Relaxed structures from a DFT study of these cases:
- C on N's site with added H near the interface of Al2O3 on GaN(0001)
- C on N's site near the interface of Al2O3 on GaN(0001)

They can include metastable forms and reference structures, such as a clean host or a free molecule. Learned potentials proposed many of the starting structures, and made any amorphous part.

A periodic cell (Al52CGa75H5N74O79, charge +3, net moment 1 μB), relaxed in r2SCAN:
286
Lattice="11.4785 0 0 -0.4415 11.47 0 -0.3313 -0.3754 23.6772" pbc="T T T"
N 7.862 5.488 0.041
N 0.793 10.081 0.037
N 8.737 2.451 0.115
N 2.528 3.993 0.055
N 10.952 4.775 0.121
N 6.54 0.165 0.234
N 0.332 1.677 0.182
N 4.753 6.256 0.17
N 1.685 7.055 0.243
N 6.964 8.547 0.156
N 3.907 9.358 0.181
N 10.043 7.828 0.292
N 9.153 10.886 0.287
Ga 5.156 1.473 0.662
Ga 2.154 2.183 0.674
Ga 7.354 3.732 0.672
Ga 4.311 4.46 0.73
Ga 2.544 10.618 0.731
Ga 10.474 2.998 0.76
Ga 1.228 5.235 0.779
Ga 9.576 6.001 0.794
Ga 6.557 6.745 0.77
Ga 3.482 7.568 0.804
Ga 0.341 8.351 0.823
Ga 5.667 9.821 0.822
Ga 10.965 11.328 0.794
Ga 8.298 0.726 0.853
Ga 8.685 9.081 0.885
N 5.187 1.432 2.661
N 2.112 2.182 2.65
N 10.502 2.957 2.716
N 7.401 3.721 2.677
N 4.319 4.481 2.694
N 1.236 5.251 2.729
N 9.614 6.01 2.747
N 6.535 6.78 2.733
N 3.445 7.556 2.743
N 2.542 10.61 2.702
N 10.954 11.364 2.743
N 8.29 0.684 2.786
N 0.356 8.322 2.761
N 8.729 9.084 2.814
N 5.652 9.848 2.765
Ga 3.435 0.92 3.33
Ga 0.357 1.685 3.349
Ga 5.647 3.203 3.323
Ga 2.565 3.95 3.313
Ga 4.768 6.263 3.347
Ga 6.512 0.176 3.369
Ga 8.732 2.473 3.374
Ga 10.942 4.736 3.36
Ga 7.848 5.49 3.358
Ga 1.682 7.039 3.37
Ga 10.067 7.792 3.39
Ga 6.964 8.559 3.404
Ga 3.874 9.346 3.366
Ga 0.8 10.099 3.396
Ga 9.183 10.874 3.403
N 6.52 0.175 5.329
N 3.426 0.919 5.293
N 0.347 1.683 5.314
N 8.739 2.459 5.342
N 5.65 3.214 5.287
N 2.581 3.935 5.266
N 10.947 4.732 5.311
N 7.852 5.509 5.313
N 4.761 6.284 5.304
N 1.675 7.028 5.315
N 10.072 7.793 5.348
N 3.868 9.346 5.32
N 0.786 10.094 5.344
N 6.971 8.58 5.351
N 9.183 10.872 5.363
Ga 5.178 1.445 5.935
Ga 7.402 3.737 5.948
Ga 4.326 4.496 5.911
Ga 1.274 5.203 5.863
Ga 6.529 6.79 5.949
Ga -0.084 -0.093 5.986
Ga 8.286 0.672 5.969
Ga 2.105 2.181 5.959
Ga 10.514 2.961 5.972
Ga 9.615 6.006 5.967
Ga 3.429 7.559 5.952
Ga 0.357 8.31 5.991
Ga 8.75 9.075 5.976
Ga 5.632 9.858 5.95
Ga 2.545 10.618 5.972
H 0.477 6.025 7.433
N 5.155 1.457 7.89
N 2.081 2.208 7.923
N 10.49 2.929 7.941
N 7.39 3.748 7.909
N 4.305 4.52 7.856
N 9.588 6.008 7.927
N 6.53 6.82 7.895
N 3.45 7.604 7.904
N 8.767 9.075 7.938
N 5.632 9.88 7.904
N 2.527 10.634 7.924
N -0.077 -0.096 7.952
N 8.279 0.659 7.971
C 1.141 5.327 7.954
N 0.355 8.323 7.957
Ga 6.459 0.192 8.512
Ga 8.72 2.481 8.496
Ga 5.607 3.24 8.501
Ga 2.551 4.002 8.496
Ga 4.763 6.307 8.493
Ga 6.973 8.612 8.521
Ga 3.868 9.379 8.542
Ga 9.216 10.846 8.548
Ga 3.401 0.937 8.574
Ga 0.338 1.67 8.621
Ga 10.847 4.701 8.647
Ga 7.826 5.544 8.561
Ga 10.075 7.77 8.6
Ga 0.788 10.088 8.62
Ga 1.736 7.116 8.654
N 5.602 3.258 10.433
N 4.772 6.331 10.42
N 6.455 0.259 10.528
N 3.382 0.929 10.53
N 8.736 2.484 10.497
N 2.576 3.996 10.464
N 7.802 5.547 10.53
N 6.978 8.679 10.454
N 3.852 9.393 10.483
N 0.326 1.636 10.619
N 10.842 4.744 10.606
N 1.705 7.063 10.618
N 10.061 7.754 10.556
N 0.78 10.03 10.59
N 9.208 10.892 10.584
Ga 8.265 0.685 10.73
Ga 7.351 3.752 11.031
Ga 1.209 5.238 10.996
Ga 4.345 4.573 11.069
Ga 6.497 6.879 11.09
Ga 3.495 7.61 11.113
Ga 8.757 9.083 11.116
Ga 5.617 9.91 11.088
Ga 5.096 1.544 11.178
Ga 2.107 2.232 11.164
Ga 10.493 2.936 11.169
Ga 2.526 10.614 11.206
Ga -0.045 -0.18 11.339
Ga 9.521 6.026 11.31
Ga 0.328 8.248 11.278
O 7.3 3.329 12.843
O 1.115 5.036 12.828
O 6.596 7.407 12.849
O 4.77 4.767 12.924
O 3.919 7.55 12.898
O 9.062 8.978 12.942
O 5.363 10.057 12.902
O 4.747 1.927 12.969
O 1.847 2.447 12.997
O 10.407 3.011 13.097
O -0.278 10.741 13.144
O 2.541 10.787 13.081
O 9.03 6.115 13.167
O 0.207 7.843 13.167
H 8.531 0.501 13.724
Al 8.148 7.672 13.699
Al 8.73 3.021 13.848
Al 5.605 3.29 13.756
Al 0.56 3.6 13.792
Al 5.316 8.425 13.829
Al 4.066 6.099 13.903
Al 0.865 6.382 13.94
Al 4.127 10.92 13.967
Al 10.579 9.159 14.101
Al 1.163 11.065 14.342
O 8.716 1.175 14.397
Al 2.918 2.342 14.434
O 2.466 6.183 14.736
O -0.244 5.236 14.85
O 6.968 8.651 14.872
O 5.533 0.48 15.027
O 4.207 3.503 15.015
Al 9.378 5.752 14.957
O 4.265 9.443 14.983
O 5.098 6.872 15.072
O 9.628 7.643 15.111
O 3.103 0.679 15.162
O 6.803 2.908 15.196
O 8.999 4.024 15.199
O 0.691 9.538 15.227
O 9.428 10.257 15.216
O 0.525 0.718 15.284
O 1.446 3.104 15.302
Al 10.29 0.457 15.382
Al 6.944 1.176 15.678
O 7.539 5.952 15.679
Al 7.953 9.665 15.972
Al 6.5 7.332 16.146
Al 7.468 4.238 16.308
Al 4.451 0.833 16.532
Al 2.479 6.522 16.473
O 7.304 11.195 16.528
O 10.24 1.653 16.638
Al 0.683 2.049 16.627
Al 4.3 3.938 16.74
Al -0.096 5.17 16.661
Al 4.094 9.176 16.674
O 0.759 6.69 16.79
O 2.651 8.219 16.839
Al 0.949 8.924 16.882
O 9.761 5.847 16.951
Al 9.584 7.625 17.063
O 7.947 8.305 17.105
O 6.106 1.445 17.256
O 3.766 2.35 17.307
O 5.904 4.483 17.341
O 3.184 5.201 17.393
O 5.343 8.07 17.364
O 10.717 8.923 17.438
O 0.139 3.645 17.48
O 3.983 10.756 17.478
O 8.503 3.85 17.773
Al 9.519 2.467 18.005
Al 7.131 0.377 18.114
O 1.46 1.385 18.107
O 1.527 9.802 18.449
O 8.507 1.185 18.733
Al 9.062 5.371 18.716
Al 3.342 2.321 19.032
O 9.671 7.205 19.005
Al 5.069 7.673 19.075
Al 10.272 9.335 19.123
Al 1.533 -0.045 19.163
Al 5.893 4.632 19.182
O 5.909 10.778 19.253
O -0.636 11.039 19.297
O 10.567 2.213 19.424
Al 0.333 3.474 19.36
O 2.163 3.669 19.387
O 10.716 4.963 19.429
Al 2.914 5.331 19.377
O 4.641 5.996 19.389
O 1.646 6.638 19.425
O 3.741 8.804 19.44
O 8.674 10.136 19.354
Al 4.091 10.639 19.379
O 3.382 0.582 19.585
Al 9.87 0.521 19.686
O 4.844 3.251 19.668
O 7.526 5.206 19.701
Al 1.93 8.442 19.65
Al -0.214 6.668 19.835
O 6.5 8.082 19.944
Al 7.118 9.672 19.873
O 0.092 8.497 20.084
O 1.576 -0.301 21.123
O 6.732 2.057 21.344
O 0.522 3.607 21.295
O 3.037 5.151 21.299
O 3.977 10.616 21.325
O 9.333 0.641 21.412
O 3.408 2.276 21.52
O 5.801 4.762 21.536
O 2.029 8.63 21.472
Al 5.251 2.928 21.551
O 8.955 3.849 21.574
Al 7.596 5.127 21.642
O 10.77 6.306 21.562
O 7.239 9.755 21.642
Al 3.153 0.443 21.663
O 8.016 6.912 21.732
O 4.829 7.631 21.742
O 10.019 9.263 21.745
Al 2.23 3.638 21.828
Al 0.47 9.584 21.762
Al 8.343 2.129 21.903
Al 10.602 4.505 21.912
Al 6.629 8.062 21.889
Al 4.477 5.888 21.984
Al 3.659 8.991 21.996
Al 9.621 7.524 22.142
Al 8.761 10.481 22.14
H -0.029 1.276 22.837
H 6.248 -0.24 22.889
H 1.354 6.712 22.9
N 3.092 0.502 23.641
N 5.264 2.852 23.644

A periodic cell (Al52CGa75H5N74O79, charge +3, net moment 1 μB), relaxed in r2SCAN:
286
Lattice="11.4785 0 0 -0.4415 11.47 0 -0.3313 -0.3754 23.6772" pbc="T T T"
N 7.857 5.503 0.045
N 0.787 10.1 0.037
N 8.734 2.466 0.121
N 2.524 4.009 0.06
N 10.948 4.791 0.125
N 6.536 0.181 0.236
N 0.329 1.695 0.189
N 4.747 6.269 0.173
N 1.68 7.072 0.245
N 6.958 8.561 0.159
N 3.902 9.375 0.183
N 10.037 7.843 0.294
N 9.148 10.901 0.291
Ga 5.152 1.488 0.666
Ga 2.151 2.201 0.685
Ga 7.349 3.746 0.675
Ga 4.305 4.474 0.738
Ga 2.538 10.635 0.733
Ga 10.47 3.015 0.767
Ga 1.224 5.251 0.781
Ga 9.572 6.016 0.795
Ga 6.552 6.758 0.772
Ga 3.48 7.584 0.803
Ga 0.335 8.37 0.819
Ga 5.663 9.838 0.821
Ga 10.96 11.347 0.797
Ga 8.294 0.741 0.856
Ga 8.679 9.096 0.885
N 5.182 1.449 2.666
N 2.108 2.208 2.663
N 10.498 2.98 2.724
N 7.394 3.737 2.682
N 4.309 4.497 2.702
N 1.229 5.276 2.73
N 9.607 6.029 2.749
N 6.53 6.797 2.735
N 3.444 7.576 2.741
N 2.537 10.632 2.705
N 10.949 11.389 2.747
N 8.285 0.703 2.789
N 0.346 8.348 2.756
N 8.721 9.105 2.814
N 5.648 9.867 2.765
Ga 3.428 0.943 3.334
Ga 5.639 3.221 3.327
Ga 2.553 3.979 3.335
Ga 4.762 6.279 3.346
Ga 6.507 0.194 3.369
Ga 0.354 1.709 3.357
Ga 8.727 2.493 3.374
Ga 10.938 4.76 3.364
Ga 7.841 5.507 3.358
Ga 1.676 7.068 3.351
Ga 10.058 7.812 3.383
Ga 6.956 8.576 3.401
Ga 3.868 9.367 3.361
Ga 0.793 10.123 3.394
Ga 9.179 10.895 3.402
N 6.518 0.191 5.332
N 3.418 0.945 5.301
N 0.346 1.712 5.327
N 8.737 2.479 5.346
N 5.64 3.23 5.294
N 2.544 3.995 5.29
N 10.938 4.769 5.317
N 7.844 5.526 5.315
N 4.755 6.296 5.306
N 1.67 7.099 5.293
N 10.058 7.816 5.34
N 6.964 8.595 5.35
N 3.865 9.369 5.318
N 0.777 10.123 5.344
N 9.181 10.893 5.364
Ga 5.175 1.458 5.938
Ga 7.396 3.753 5.946
Ga 4.308 4.509 5.92
Ga 1.242 5.33 5.884
Ga 6.521 6.804 5.946
Ga 3.433 7.581 5.937
Ga 5.627 9.872 5.947
Ga -0.086 -0.066 5.989
Ga 8.285 0.69 5.967
Ga 2.108 2.22 5.971
Ga 10.508 2.989 5.972
Ga 9.607 6.033 5.963
Ga 0.336 8.34 5.976
Ga 8.74 9.097 5.968
Ga 2.538 10.637 5.968
H 0.896 4.198 7.532
N 5.162 1.448 7.896
N 2.108 2.197 7.946
N 7.41 3.749 7.909
N 4.351 4.504 7.868
C 1.193 5.174 7.935
N 9.56 6.038 7.92
N 6.522 6.826 7.895
N 3.411 7.559 7.892
N 0.336 8.307 7.937
N 8.757 9.091 7.931
N 5.615 9.868 7.903
N 2.525 10.616 7.921
N -0.07 -0.091 7.959
N 8.283 0.666 7.971
N 10.512 2.967 7.955
Ga 6.463 0.179 8.508
Ga 8.742 2.486 8.496
Ga 5.643 3.222 8.508
Ga 4.76 6.297 8.494
Ga 6.967 8.615 8.518
Ga 3.847 9.344 8.535
Ga 9.219 10.855 8.545
Ga 3.412 0.911 8.583
Ga 0.353 1.676 8.638
Ga 2.661 3.956 8.608
Ga 7.809 5.547 8.565
Ga 1.662 7.035 8.551
Ga 10.057 7.786 8.589
Ga 0.79 10.072 8.617
Ga 10.81 4.788 8.665
N 5.624 3.242 10.438
N 4.776 6.31 10.421
N 6.465 0.239 10.518
N 3.396 0.904 10.539
N 8.747 2.477 10.497
N 7.804 5.542 10.534
N 1.688 7.013 10.538
N 10.055 7.75 10.545
N 6.979 8.672 10.451
N 3.846 9.365 10.476
N 0.342 1.629 10.636
N 2.622 3.956 10.551
N 10.845 4.748 10.613
N 0.784 10.009 10.587
N 9.213 10.887 10.58
Ga 8.27 0.678 10.726
Ga 7.367 3.744 11.041
Ga 1.225 5.204 11.002
Ga 4.384 4.557 11.107
Ga 6.496 6.877 11.09
Ga 3.475 7.577 11.082
Ga 8.756 9.081 11.112
Ga 5.61 9.895 11.082
Ga 5.118 1.524 11.174
Ga 2.127 2.194 11.214
Ga 10.502 2.931 11.169
Ga 0.333 8.217 11.248
Ga 2.529 10.59 11.21
Ga 9.518 6.03 11.32
Ga -0.483 11.275 11.337
O 1.116 5.028 12.834
O 6.583 7.411 12.847
O 7.308 3.324 12.85
O 3.895 7.53 12.878
O 9.058 8.973 12.937
O 5.347 10.055 12.894
O 4.798 1.884 12.962
O 1.84 2.429 13.04
O 4.79 4.756 12.954
O 10.405 3.014 13.097
O 0.213 7.833 13.146
O -0.282 10.733 13.141
O 2.533 10.794 13.084
O 9.018 6.118 13.167
H 8.526 0.506 13.721
Al 8.134 7.676 13.698
Al 5.605 3.263 13.767
Al 0.545 3.604 13.805
Al 5.295 8.425 13.822
Al 8.733 3.019 13.854
Al 4.059 6.096 13.904
Al 0.863 6.379 13.94
Al 4.125 10.936 13.961
Al 10.575 9.154 14.093
Al 1.153 11.066 14.341
O 8.717 1.175 14.397
Al 2.871 2.344 14.502
O 2.461 6.177 14.742
O -0.254 5.236 14.847
O 6.959 8.657 14.869
O 5.524 0.474 15.046
O 4.196 3.477 15.025
Al 9.368 5.755 14.957
O 4.248 9.448 14.974
O 5.087 6.885 15.065
O 9.629 7.643 15.106
O 3.087 0.677 15.183
O 6.798 2.905 15.206
O 8.995 4.024 15.204
O 0.683 9.537 15.224
O 9.419 10.252 15.21
O 0.51 0.722 15.278
O 1.412 3.118 15.335
Al 10.276 0.451 15.383
Al 6.934 1.175 15.692
O 7.529 5.953 15.672
Al 7.945 9.668 15.972
Al 6.493 7.337 16.142
Al 7.464 4.24 16.312
Al 4.443 0.83 16.548
Al 2.465 6.519 16.48
O 7.304 11.2 16.536
O 10.223 1.64 16.645
Al 0.65 2.039 16.641
Al 4.298 3.934 16.749
Al -0.112 5.159 16.662
Al 4.083 9.176 16.667
O 0.75 6.669 16.801
O 2.636 8.22 16.837
O 9.748 5.851 16.949
Al 0.945 8.946 16.886
Al 9.584 7.63 17.06
O 7.942 8.303 17.098
O 6.098 1.444 17.269
O 3.758 2.35 17.324
O 5.901 4.487 17.343
O 3.183 5.201 17.395
O 5.334 8.072 17.361
O 10.714 8.93 17.438
O 0.092 3.634 17.492
O 3.975 10.751 17.482
O 8.497 3.856 17.778
Al 9.525 2.48 18.012
Al 7.132 0.383 18.125
O 1.437 1.376 18.102
O 1.522 9.81 18.452
O 8.504 1.198 18.74
Al 9.057 5.38 18.718
O 9.668 7.214 19.003
Al 3.353 2.334 19.055
Al 5.062 7.681 19.074
Al 10.262 9.336 19.126
Al 1.524 -0.038 19.169
Al 5.892 4.644 19.186
O 8.663 10.142 19.346
O 5.902 10.785 19.259
O -0.645 11.039 19.309
O 10.563 2.216 19.44
Al 0.325 3.481 19.372
O 2.156 3.674 19.383
O 10.71 4.971 19.434
Al 2.91 5.337 19.38
O 4.637 6.004 19.388
O 1.643 6.644 19.43
O 3.734 8.809 19.443
Al 4.084 10.644 19.381
O 3.376 0.59 19.584
Al 9.864 0.527 19.692
O 4.847 3.264 19.675
O 7.522 5.218 19.703
Al 1.924 8.448 19.654
Al -0.217 6.676 19.836
O 6.493 8.089 19.945
Al 7.111 9.679 19.877
O 0.087 8.502 20.085
O 1.571 -0.288 21.126
O 0.519 3.621 21.301
O 3.035 5.157 21.299
O 3.97 10.626 21.326
O 9.325 0.649 21.416
O 6.729 2.069 21.35
O 3.402 2.287 21.514
O 5.798 4.775 21.54
O 2.022 8.642 21.475
Al 5.251 2.942 21.563
O 8.951 3.861 21.578
Al 7.593 5.139 21.648
O 10.764 6.318 21.564
O 7.235 9.763 21.644
Al 3.148 0.454 21.668
O 8.011 6.923 21.733
O 4.822 7.641 21.745
O 10.013 9.275 21.744
Al 2.226 3.65 21.837
Al 0.463 9.598 21.764
Al 8.341 2.141 21.908
Al 10.597 4.518 21.917
Al 6.622 8.072 21.893
Al 4.472 5.899 21.989
Al 3.653 9.002 22
Al 9.616 7.536 22.143
Al 8.755 10.492 22.146
H -0.029 1.296 22.844
H 6.243 -0.221 22.891
H 1.349 6.729 22.901
N 3.087 0.52 23.645
N 5.257 2.868 23.649

A periodic cell (Al52CGa75H5N74O79, charge +3, net moment 1 μB), relaxed in r2SCAN:
286
Lattice="11.4785 0 0 -0.4415 11.47 0 -0.3313 -0.3754 23.6772" pbc="T T T"
N 7.858 5.494 0.047
N 0.791 10.095 0.025
N 8.747 2.454 0.129
N 2.533 4.006 0.074
N 10.944 4.783 0.103
N 6.966 8.544 0.15
N 6.548 0.158 0.244
N 0.349 1.687 0.181
N 4.747 6.265 0.165
N 1.684 7.066 0.236
N 3.911 9.374 0.17
N 10.039 7.838 0.278
N 9.156 10.892 0.285
N 5.629 3.216 0.406
Ga 5.146 1.385 0.743
Ga 2.163 2.193 0.698
Ga 2.539 10.621 0.723
Ga 10.494 3.004 0.755
Ga 7.456 3.76 0.757
Ga 4.262 4.523 0.795
Ga 1.211 5.248 0.773
Ga 9.582 6.016 0.785
Ga 6.557 6.749 0.773
Ga 3.481 7.589 0.793
Ga 0.336 8.364 0.805
Ga 5.675 9.81 0.819
Ga 10.967 11.339 0.788
Ga 8.306 0.726 0.861
Ga 8.685 9.085 0.877
N 5.189 1.421 2.714
N 2.12 2.197 2.669
N 10.513 2.969 2.714
N 7.425 3.732 2.733
N 4.312 4.497 2.743
N 1.233 5.266 2.724
N 9.617 6.02 2.743
N 6.537 6.784 2.737
N 3.451 7.568 2.734
N 0.353 8.339 2.745
N 2.544 10.622 2.699
N 10.96 11.379 2.737
N 8.296 0.691 2.79
N 8.729 9.091 2.806
N 5.657 9.851 2.761
Ga 5.652 3.21 3.343
Ga 2.547 3.969 3.347
Ga 1.682 7.06 3.344
Ga 6.527 0.167 3.385
Ga 3.424 0.926 3.356
Ga 0.361 1.697 3.358
Ga 8.755 2.473 3.39
Ga 10.944 4.749 3.364
Ga 7.857 5.513 3.378
Ga 4.77 6.286 3.362
Ga 10.067 7.804 3.378
Ga 6.966 8.566 3.401
Ga 3.876 9.359 3.36
Ga 0.799 10.112 3.389
Ga 9.192 10.88 3.396
N 6.528 0.175 5.33
N 3.424 0.934 5.313
N 0.353 1.701 5.326
N 8.753 2.465 5.343
N 5.652 3.218 5.303
N 2.553 3.98 5.295
N 10.947 4.755 5.319
N 7.857 5.518 5.327
N 4.763 6.289 5.316
N 1.677 7.086 5.286
N 10.067 7.805 5.334
N 6.973 8.585 5.346
N 3.873 9.36 5.317
N 0.785 10.111 5.339
N 9.194 10.879 5.347
Ga 4.32 4.496 5.923
Ga 1.254 5.316 5.888
Ga 3.435 7.574 5.94
Ga -0.084 -0.078 5.995
Ga 8.297 0.674 5.971
Ga 5.19 1.44 5.951
Ga 2.111 2.206 5.98
Ga 10.513 2.974 5.989
Ga 7.415 3.736 5.957
Ga 9.622 6.025 5.968
Ga 6.534 6.798 5.953
Ga 0.344 8.329 5.973
Ga 8.75 9.091 5.972
Ga 5.637 9.864 5.961
Ga 2.544 10.624 5.973
H 0.829 4.194 7.57
N 8.293 0.647 7.919
N 5.179 1.43 7.896
N 2.114 2.186 7.948
N 7.431 3.725 7.905
N 4.356 4.49 7.868
C 1.21 5.162 7.921
N 9.582 6.027 7.922
N 6.537 6.811 7.893
N 3.411 7.546 7.888
N 0.345 8.294 7.929
N 8.767 9.084 7.92
N 5.626 9.86 7.905
N 2.533 10.607 7.92
N -0.068 -0.104 7.951
N 10.512 2.948 7.962
Ga 5.669 3.2 8.514
Ga 4.772 6.287 8.493
Ga 6.985 8.605 8.526
Ga 3.862 9.333 8.544
Ga 6.517 0.174 8.564
Ga 3.437 0.896 8.597
Ga 8.74 2.417 8.559
Ga 2.674 3.928 8.618
Ga 7.822 5.518 8.573
Ga 1.662 7.027 8.573
Ga 10.063 7.785 8.598
Ga 0.792 10.064 8.621
Ga 9.203 10.865 8.591
Ga 0.356 1.652 8.657
Ga 10.792 4.752 8.696
N 5.645 3.235 10.428
N 4.781 6.305 10.405
N 6.988 8.656 10.447
N 6.488 0.23 10.5
N 3.405 0.901 10.539
N 8.746 2.426 10.488
N 2.63 3.943 10.548
N 7.811 5.525 10.524
N 1.691 7 10.542
N 10.067 7.74 10.541
N 3.849 9.348 10.472
N 9.221 10.871 10.528
N 0.354 1.618 10.639
N 10.852 4.726 10.62
N 0.799 9.996 10.574
Ga 1.227 5.192 11.02
Ga 7.403 3.709 11.06
Ga 4.401 4.547 11.097
Ga 6.502 6.864 11.088
Ga 3.478 7.566 11.098
Ga 8.768 9.102 11.114
Ga 5.623 9.907 11.075
Ga 8.275 0.649 11.197
Ga 5.15 1.506 11.179
Ga 2.131 2.182 11.243
Ga 10.473 2.897 11.185
Ga 2.532 10.586 11.215
Ga 9.52 6.027 11.318
Ga 0.335 8.22 11.268
Ga -0.512 11.253 11.319
H 8.303 0.565 12.726
O 1.126 5.023 12.845
O 6.571 7.394 12.836
O 4.785 1.95 12.931
O 7.332 3.354 12.869
O 4.83 4.799 12.903
O 3.867 7.486 12.888
O 9.068 8.947 12.929
O 5.305 9.992 12.874
O 1.826 2.439 13.06
O 10.403 2.989 13.097
O 9.024 6.136 13.14
O -0.257 10.699 13.098
O 2.538 10.818 13.074
O 0.231 7.842 13.152
Al 5.615 3.314 13.734
Al 8.119 7.67 13.686
Al 0.511 3.595 13.808
Al 5.275 8.384 13.817
Al 8.734 2.9 13.895
Al 4.033 6.047 13.93
Al 0.854 6.38 13.944
Al 4.138 10.899 13.942
Al 10.561 9.186 14.093
Al 1.124 11.129 14.309
Al 2.842 2.395 14.537
O 8.657 1.328 14.744
O -0.279 5.23 14.825
O 2.433 6.198 14.773
O 4.104 3.639 14.941
Al 9.357 5.749 14.91
O 6.953 8.636 14.855
O 5.552 0.467 14.985
O 4.225 9.424 14.971
O 5.079 6.863 15.064
O 9.676 7.633 15.101
O 3.063 0.713 15.173
O 0.413 0.773 15.192
O 6.656 2.983 15.21
O 8.992 4.025 15.18
O 0.704 9.615 15.232
O 9.433 10.24 15.222
Al 10.136 0.493 15.379
O 1.359 3.139 15.371
Al 7.031 1.178 15.581
O 7.552 5.974 15.593
Al 7.948 9.648 15.951
Al 6.5 7.324 16.123
Al 7.475 4.249 16.24
Al 4.518 0.826 16.462
Al 2.413 6.505 16.516
Al 0.591 1.983 16.623
Al -0.161 5.075 16.634
O 7.259 11.112 16.565
Al 4.333 3.986 16.668
Al 4.061 9.166 16.662
O 10.305 1.449 16.851
O 0.735 6.513 16.901
O 2.58 8.226 16.87
Al 0.968 9.109 16.897
O 9.726 5.835 16.964
Al 9.626 7.624 17.018
O 7.969 8.268 17.078
O 6.133 1.452 17.192
O 3.783 2.37 17.154
O 5.915 4.61 17.247
O 5.327 8.074 17.346
O 3.215 5.206 17.408
O -0.018 3.565 17.516
O 10.76 8.921 17.45
O 3.964 10.768 17.455
O 8.472 3.842 17.765
Al 9.531 2.477 18.031
Al 7.133 0.385 18.074
O 1.522 1.391 18.103
O 1.553 9.875 18.485
Al 9.043 5.382 18.693
O 8.456 1.225 18.784
Al 3.111 2.265 18.762
Al 5.891 4.726 19.033
O 9.687 7.23 19.014
Al 5.066 7.71 19.059
Al 10.249 9.315 19.13
Al 1.51 -0.027 19.235
O 2.116 3.663 19.338
Al 2.924 5.318 19.346
Al 4.075 10.677 19.348
O 5.889 10.825 19.256
O -0.647 11.037 19.338
Al 0.281 3.487 19.397
O 4.649 6.035 19.395
O 3.741 8.833 19.438
O 8.661 10.149 19.358
O 10.553 2.203 19.5
O 4.811 3.331 19.451
O 10.672 4.959 19.482
O 1.665 6.641 19.456
O 3.39 0.661 19.605
Al 1.937 8.448 19.646
Al 9.833 0.517 19.685
O 7.49 5.221 19.689
Al -0.204 6.676 19.821
O 6.493 8.114 19.938
Al 7.092 9.714 19.873
O 0.108 8.515 20.083
O 1.596 -0.251 21.148
Al 5.201 2.97 21.141
O 0.542 3.623 21.316
O 3.047 5.134 21.27
O 3.982 10.641 21.314
O 9.27 0.644 21.419
O 6.623 2.08 21.484
O 2.035 8.661 21.468
O 3.533 2.344 21.605
O 8.918 3.842 21.572
O 5.759 4.695 21.571
Al 7.564 5.114 21.639
O 10.775 6.322 21.562
O 7.222 9.764 21.647
Al 3.202 0.485 21.666
O 7.998 6.899 21.726
O 4.826 7.629 21.743
O 10.008 9.269 21.733
Al 0.472 9.603 21.751
Al 8.298 2.131 21.92
Al 2.251 3.653 21.855
Al 10.585 4.516 21.883
Al 6.624 8.068 21.876
Al 4.469 5.885 21.975
Al 3.667 9.01 21.981
Al 9.61 7.527 22.124
Al 8.748 10.483 22.14
H -0.001 1.29 22.836
H 6.235 -0.23 22.898
H 1.346 6.722 22.892
N 3.103 0.519 23.65
